DFT results

| crystal | space group | system | theory | remark | result |
|---|---|---|---|---|---|
| Pt3Al | Pm-3m | Au substituting for Pt, 1 in 24 | PBEsol | - | substitution energy 0.58 eV |
| GaAl3Ir4Ba8 | R3m, rhombohedral | - | HSE06 | - | theoretical band gap 0.00 eV |
| cesium hexafluoroplatinate(IV) | P-3m1, trigonal | (11-20)-oriented surface, 9.3 Å thick film | PBEsol | - | γ_surf 0.30 J/m² |
| CuIrMg4 | I422, tetragonal | point defect Ag_Mg, 1 of 32 replaced | HSE06 | doubtful: it includes the strain energy of another functional's geometry | substitution energy 0.56 eV |
| Y2GaSi2 | P4/mbm | neutral Si-on-Ga antisite, 30-atom cell | r2SCAN | - | mean outward NN displacement Δr around the defect -0.021 angstrom; maximum host-atom displacement 0.021 angstrom |
| Ga2Ni5Fe | I4/mmm, tetragonal | - | HSE06 | - | theoretical band gap 0.00 eV |
| CaPdIn2 | Cmcm | (001) surface, 11.6 Å film | r2SCAN+SOC | doubtful: it includes the strain energy of another functional's geometry | γ_surf 1.12 J/m² |
| CuTaGe | Pnma, orthorhombic | (001)-oriented surface, 14.7 Å thick film | r2SCAN+SOC | - | average DOS within approximately ±0.2 eV of the Fermi level 0.379 states/eV per atom |
| Hf4C3S | P6_3/mmc, hexagonal | neutral point defect C_S, vs. pure elements, 48 atoms/cell | PBEsol | - | formation enthalpy 2.68 eV |
| Cu5Ag | P4/mmm, tetragonal | (110)-oriented surface, 3.7 Å thick film | HISS | doubtful: it includes the strain energy of another functional's geometry | γ_surf 1.27 J/m² |
| PtSSe | Cm | sheet, 1 layer | rVV10 | - | energy of cleavage 0.47 J/m² |
| SrW2O6 | C2/m | - | PBEsol | - | theoretical energy of the lowest unoccupied state relative to the highest occupied state 1.281 eV |